1. SnSi3C4 in P-43m, -1% biaxial strain in the (111) plane: GFN1-xTB (tight binding) energy difference ΔE with respect to the unstrained lattice 3.244 meV atom⁻¹, mean biaxial stress (tension positive) -4.515 GPa
2. Cr₃Pb in Pm-3n, on the lattice of Cr3Ga: PBEsol electronic DOS in a window of about ±0.2 eV centered on the Fermi energy 0.851 states/eV per atom, max. atomic spin moment m_s 0.000 μ_B
3. InGa₂P₃ in P3m1, +1% biaxial strain in the (0001) plane: HSE06@PBE calculated smallest direct gap 1.742 eV
4. ordered Si₀.₅Ge₀.₅ in R-3m, +3% uniaxial strain along [11-20]: PBE lowest zone-centre optic mode frequency (negative when imaginary) 82.06 cm⁻¹